Within rev-vdW-DF2, H loss from AlH(CH<sub>3</sub>)<sub>2</sub>* to give Al(CH<sub>3</sub>)<sub>2</sub>* and H* on the Al-terminated (001) facet of θ-CuAl<sub>2</sub> already covered by 9.6 Cl adatoms per nm² (supercell area of 1.46 nm²) (remark: this method missed its lab check on clean surfaces' barriers; the layer has a lower arrangement that the search missed; the surface itself rearranges; the layer rearranges into a higher form than its reference, and a lower one may exist; may include a further rebuilding of the surface; any barrier to entering the layer is left out) is found to have a TS energy vs. gas-phase reactant of -0.95 eV.
Within r2SCAN-D4//ωB97X-D3(BJ), the gas-phase oxidative addition Rh(EtCp)(CO) + SiH2Cl2 → Rh(SiH2Cl)(EtCp)Cl(CO) (remark: the same calculation in ωB97M-V missed its lab check on transition metals' reaction enthalpies) is found to have a Δ<sub>r</sub>H(298 K) of -163.1 kJ mol⁻¹.
Within DFT-PBEsol, the band of the bend of OH bonded to Si (mixed with the Si-O stretch of OH bonded to Si; motion of the slab's own bonds; 2 modes per cell) at the reacting site before the step O-HfI3* + H2O → O-HfI2(OH)* + HI (earlier: HfI4 binds at O-H and loses I as HI) on SiO<sub>2</sub>(101) (α-cristobalite, 4.9 single silanols/nm²) (1.6 nm² surface cell) (remark: such values missed their lab check in r2SCAN+rVV10) is found to have an intensity-weighted mean harmonic frequency of 860 cm⁻¹.
The zirconium-vacancy pair (Zr<sub>Y</sub>–V<sub>O</sub>) in cubic O<sub>3</sub>Y<sub>2</sub> (charge 0, spin 1/2, on the Y site with 6 O at a mean 2.28 Å, about C1 symmetry, nucleus: O with 4 Y at 2.26 to 2.31 Å, 5.73 Å from the atom with the most spin) was studied in r2SCAN on HSE06 geometries (remark: in a test radical the isotropic part was over 25% off the all-electron value), where its isotropic part of the ¹⁷O hyperfine tensor equals -9.63 MHz and its A<sub>dip</sub>(¹⁷O) (A∥ = A<sub>iso</sub> + 2A_dip) equals -1.90 MHz.
a 6-atom Zn cluster on Cu(100) (unreacted with the surface) was studied in r2SCAN+rVV10 (remark: this method missed its lab check; a larger cell may hold a lower, longer shape), where its energy of the heaped or upright form relative to the flat-lying form equals 0.66 eV.
As on Ag's site at the coherent twin boundary on (111) in Ag in Fm-3m was studied in PBEsol on rescaled r2SCAN geometries (VASP) (remark: not checked against measurements), where its segregation energy at the site closest to the fault plane (negative = bound) equals -0.037 eV.
The band of the bend of NH bonded to two Si (mixed with the torsion of OH bonded to Si; the lower in wavenumber of 2 such; 2 modes per cell) at the reacting site before the step O-H* + HfCl4 → O-HfCl3* + HCl on β-Si<sub>3</sub>N<sub>4</sub>(0001) surface terminated with 6.0 OH and 6.0 NH per nm² (1.5 nm² surface cell) was studied in rev-vdW-DF2 (remark: not checked against measurements), where its integrated IR absorption intensity per cell, polarised along the surface normal equals 6.6 km/mol.
The reaction SiH2Br2(g) → SiH2Br* + Br* (dissociative adsorption) at neighbouring atoms of two dimers in one row (bare Si and bare Si) on Si(001)-(2×1):H surface, apart from the reacting sites (2.36 nm² supercell) was studied in transition-state theory on HSE06-D3(BJ)//r2SCAN+rVV10 (remark: r2SCAN+rVV10 missed its lab check on barriers; a barrierless path may exist), where its base-10 logarithm of the per-site rate (s⁻¹, per free site) of barrier crossing from the gas at 1 Torr and 800 °C equals 3.9 and its base-10 logarithm of the per-site rate (s⁻¹, per free site) of barrier crossing from the gas at 1 Torr and 1000 °C equals 3.5.